{"formula": "α-alumina", "case": "C_Al center, charge +2, spin 1/2, about C1 symmetry, nucleus: Al with 6 O at 1.85 to 1.97 Å, 3.36 Å from the atom with the most spin", "xc": "DD-PBE0 on HSE06 geometries", "remark": "the isotropic part lacks core polarization", "isotropic ²⁷Al hyperfine coupling a [MHz]": -4.85, "axial ²⁷Al hyperfine coupling b (A∥ = a + 2b) [MHz]": 0.46}
{"formula": "AlN (aluminum nitride)", "case": "Ge_N center, charge +2, spin 3/2, about C3v symmetry, nucleus: Al with 4 N at 1.85 to 1.94 Å and 1 Al at 2.61 Å, 4.63 Å from the atom with the most spin, mean of 3 alike", "xc": "DD-PBE0 on HSE06 geometries", "remark": "the isotropic part lacks core polarization", "isotropic ²⁷Al hyperfine coupling a [MHz]": 3.85, "axial ²⁷Al hyperfine coupling b (A∥ = a + 2b) [MHz]": 0.77}